Ti<sub>2</sub>SnSeS<sub>4</sub> (P2<sub>1</sub>/c, no. 14) was studied in r²SCAN+rVV10, where its B<sub>0</sub> equals 36 GPa.
AlGeSe (R-3m, no. 166) was studied in r²SCAN+rVV10, where its B<sub>0</sub> equals 38 GPa.
La<sub>3</sub>Ni<sub>3</sub>Sb<sub>4</sub> (I-43d, no. 220) was studied in r2SCAN, where its magnetic moment per atom equals 0.00 μB per atom.
FeRuSi<sub>2</sub> (Fm-3m, no. 225) was studied in r2SCAN, where its mean atomic volume equals 11.4 Å³ per atom.
The (0001) face of ordered Na<sub>0.5</sub>Li<sub>0.5</sub>BiTeSe (R-3m, no. 166) was studied in r²SCAN+rVV10, where its E<sub>surf</sub> equals 0.36 J/m2.
Within r2SCAN, HfRu8Si7 (Pm-3m) is found to have a ΔH<sub>f</sub> of -0.67 eV/atom.
Within r2SCAN, LaYRu<sub>4</sub>Si<sub>4</sub> (P4/mmm, no. 123) is found to have a magnetic moment per atom of 0.00 μB per atom.
La<sub>2</sub>MnTiO<sub>6</sub> (P2<sub>1</sub>/c, no. 14) was studied in r²SCAN+U, where its maximum magnetic moment on an individual atom equals 4.18 Bohr magnetons, its magnetic polarization J equals 0.00 T and its E(lowest non-FM order) − E(FM) equals -3 meV per magnetic atom.